Computed values

Within HSE06+BSE, tetragonal CaC4O4 (I41/amd) (+1.6% uniaxial deformation along [100]) is found to have a binding energy of the lowest direct exciton of 2.680 eV, an energy of the lowest bright exciton of 4.423 eV and a refractive index at 589 nm with excitons of 1.808. Within HSE06+BSE, moganite (SiO2) is found to have a binding energy of the lowest direct exciton of 1.105 eV and a refractive index at 589 nm with excitons of 1.603. As measured, SiO2 (amorphous, fused quartz) has a refractive index of 1.46 (visible). As measured, SiO2 (α-quartz, P3121) has an exciton binding energy of 0.6 eV (single crystal, approximate, absorption edge minus first exciton peak). monoclinic Sr2GeF8 (C2/m) was studied in G0W0+BSE, where its binding energy of the lowest direct exciton equals 2.017 eV, its energy of the lowest bright exciton equals 7.847 eV and its refractive index at 589 nm with excitons equals 1.469. hexagonal GeAs2O7 (P63/m) (same cell size and shape as SiAs2O7) was studied in HSE06+BSE, where its binding energy of the lowest direct exciton equals 0.666 eV and its refractive index at 589 nm with excitons equals 1.829.